Simulation summary

We ran HISS on an O-vacancy defect near the Hf0.5Zr0.5O2(100) (orthorhombic)/Al2O3 (amorphous) interface (2.8 Å into the orthorhombic Hf0.5Zr0.5O2 from interface 2, at a site bonded to 2 Hf + 2 Zr) (remark: one site in one model; shallow levels aren't counted) and found that its stable charge with the Fermi level at the VBM of orthorhombic Hf0.5Zr0.5O2 is 2 e and its stable charge with the Fermi level at the CBM of orthorhombic Hf0.5Zr0.5O2 is -2 e.